According to r²SCAN+rVV10, Ni2BeAs2 [R3m, No. 160] (spin-paired calculation) has a cell volume per atom of 13.4 Å3/atom.
At the r²SCAN+rVV10 level, Al2Ge2TeSe [R3m, No. 160] shows a bulk modulus B0 of 35 GPa.
At the DFT (r2SCAN) level, Mn6N [C2/m, No. 12] shows a crystal density of 6.19 g/cc, an energy relative to competing phases of 6 meV/atom, an atomisation energy per atom of 3.67 eV atom⁻¹ and a D(EF) of 0.61 per eV per atom.
According to DFT (r2SCAN), ZrTi2Nb [P4/mmm, No. 123] has a magnetic moment per atom of 0.00 μ_B/atom.